Calculated properties

Calculations on the (001) surface of Rh2MoO6 in P42/mnm (18.0 Å film) with HISS (remark: doubtful) yield a theoretical band gap Eg of 1.0 eV. Calculations on a (110) slab of cubic FeRh₂In in Fm3̄m, no. 225 (8.7 Å thick layer) with HSE12s yield an average DOS within approximately ±0.2 eV of the Fermi level of 0.297 states/eV per atom, a spin polarisation near the Fermi level of 22.45 % and a highest spin magnetic moment among all atomic sites of 3.877 Bohr magnetons. With r2SCAN meta-GGA, we obtain for gallium on the indium site in cubic CuInSn in F4̄3m, no. 216 (12.5% Ga doping) (remark: doubtful) an average DOS within approximately ±0.4 eV of the Fermi level of 0.285 states/eV per atom. With r2SCAN meta-GGA, we obtain for a (112̄0) slab of hexagonal YPdAs in P6₃mc, no. 186 (8.6 Å thick layer) a theoretical band gap Eg of 0.5 eV. With GGA-PBEsol, we obtain for a (010) slab of monoclinic Sc₂Fe₂CSn₂ in C2/m, no. 12 (8.4 Å thick layer) a WF of 3.8 eV. With PET-MAD-S 1.6+D3(BJ) (machine-learned potential), we obtain for a (112̄0) slab of trigonal Y₂CF₂ in P3̄m1, no. 164 (7.3 Å thick layer) a γ_surf of 1.6 J/m². Calculations on the (101) surface of Ni5Cu in P4/mmm (7.2 Å film) with r2SCAN meta-GGA yield an average DOS within approximately ±0.2 eV of the Fermi level of 0.968 states/eV per atom, a spin polarisation near the Fermi level of -66.94 % and a highest spin magnetic moment among all atomic sites of 0.882 Bohr magnetons. Calculations on gallium on the zinc site (4-fold site) in monoclinic LaZn₃In in C2/m, no. 12 (1/18 substitution) with GGA-PBEsol yield an average DOS within approximately ±0.4 eV of the Fermi level of 0.445 states/eV per atom. Calculations on neutral boron at an interstitial site in monoclinic MgPd₇Sb₂As₂ in C2/m, no. 12 (supercell size: 48 atoms) with r2SCAN meta-GGA yield an average DOS within approximately ±0.4 eV of the Fermi level of 0.393 states/eV per atom. With HSE06 hybrid DFT, we obtain for Ca substituting for K in K2UF6 in P-62m (25% Ca) a theoretical width of the largest electronic gap close to EF of 4.279 eV, a theoretical HOMO-LUMO energy gap ΔEHL of 0.000 eV, a M_tot per cell of 5 Bohr magnetons and a highest spin magnetic moment among all atomic sites of 2.148 Bohr magnetons. With GGA-PBEsol, we obtain for tetragonal Ta₂NbMo₃ in P4/mmm, no. 123 (remark: without LO-TO splitting) a highest optical phonon frequency at Γ of 255 1/cm. Calculations on a neutral missing gold atom in tetragonal YRhAu₂ in P4/mmm, no. 123 (relative to the pure elements, supercell of 32 atoms) with HSE06 hybrid DFT (remark: doubtful: it includes the strain energy of another functional's geometry) yield a formation energy E_f of 1.3 eV. Calculations on a (110) slab of cubic ZrIrCuAl in F4̄3m, no. 216 (8.9 Å thick layer) with r2SCAN meta-GGA yield an average DOS within approximately ±0.2 eV of the Fermi level of 0.560 states/eV per atom. Calculations on a two-dimensional structure of rhombohedral Bi₂Se₂Te in R3m, no. 160 (1 ML) with PET-OMat-S+D3(BJ) (machine-learned potential) yield a cleavage energy Ecl of 0.4 J/m². With MGGAC, we obtain for a (110) slab of cubic Bi₂Pd in Fm3̄m, no. 225 (11.9 Å thick layer) a WF of 4.3 eV. With GGA-PBEsol, we obtain for a (112̄0) slab of rhombohedral RbNdS₂ in R3̄m, no. 166 (4.1 Å thick layer) a net magnetization of 0.7 μ_B/atom. With PBEsol+DMFT, we obtain for gallium on the cobalt site in tetragonal FeCoAl₂ in P4/mmm, no. 123 (1/8 substitution) a largest persistent d-electron local moment in the paramagnet of 0.355 Bohr magnetons and a largest instantaneous d-shell magnetic moment of 1.653 Bohr magnetons. Calculations on a (100) slab of orthorhombic Rb₂KOCl in Cmcm, no. 63 (4.1 Å thick layer) with GGA-PBEsol yield a theoretical band gap Eg of 1.0 eV. With PET-MAD-S 1.6+D3(BJ) (machine-learned potential), we obtain for S substituting for As (next to 3 Al and 1 In) in In4Al3As7 in Imm2 (1 in 14) a ΔE_sub of -0.5 eV. Calculations on a (101̄0) slab of hexagonal Ti₅Co in P6₃/mmc, no. 194 (9.4 Å thick layer) with PBEsol+DMFT yield a largest persistent d-electron local moment in the paramagnet of 0.338 Bohr magnetons, a largest instantaneous d-shell magnetic moment of 1.705 Bohr magnetons and a quasiparticle mass renormalization of 1.244. Calculations on a neutral palladium antisite on the titanium site in tetragonal Ti₂PdSi₂ in P4/mbm, no. 127 (supercell size: 30 atoms) with r2SCAN meta-GGA (remark: doubtful: the average over energy may be far from the value at the Fermi level itself, and can even change the other way) yield an average DOS within approximately ±0.4 eV of the Fermi level of 0.551 states/eV per atom. Calculations on a (101) slab of tetragonal Sr₂PdIn₂Sn₄ in I4/mmm, no. 139 (17.0 Å thick layer) with vdW-DF-C09 yield an average DOS within approximately ±0.2 eV of the Fermi level of 0.476 states/eV per atom. Calculations on bromine on the oxygen site (site 1 of 2) in trigonal dimagnesium silicate (Mg₂SiO₄) in P3̄m1, no. 164 (1/24 substitution) with optB86b-vdW yield a theoretical width of the largest electronic gap close to EF of 4.417 eV and a theoretical HOMO-LUMO energy gap ΔEHL of 0.000 eV. As measured, undoped Mg2SiO4 (forsterite, Pnma) has a band gap of 8.7 eV (300 K, normal-incidence specular reflectance). Calculations on neutral hydrogen at an interstitial site in tetragonal Sr₂Zn₃Al₄Si in P4̄m2, no. 115 (relative to the pure elements, supercell of 30 atoms) with HSE06 hybrid DFT (remark: doubtful: it includes the strain energy of another functional's geometry) yield a formation energy E_f of 0.3 eV.